Simulation summary

Q: What does HSE06 hybrid DFT give for the (110) Y3PdAg2 surface (P4/mmm, no. 123) (7.5 Å film)?
A: The average DOS within approximately ±0.2 eV of the Fermi level is 0.691 states/eV per atom.

Task: estimate the HSE06 hybrid DFT result for the (110) surface of IrRhZnSn (F-43m) (8.8 Å film).
Answer: average DOS within approximately ±0.2 eV of the Fermi level 0.412 states/eV per atom